Calculated properties

ωB97M-V//ωB97X-D3(BJ) predicts that gaseous Fe(CO)3(thf) (name: tricarbonyl(tetrahydrofuran)iron) (remark: spin-contaminated) has a change in the anion's energy on relaxing from the neutral's geometry of -0.49 eV.

ωB97M-V//ωB97X-D3(BJ) gives gaseous W(CO)5(PH3) (name: pentacarbonyl(phosphine)tungsten) a change in the anion's energy on relaxing from the neutral's geometry (the anion is in loosely held pieces) of -0.30 eV.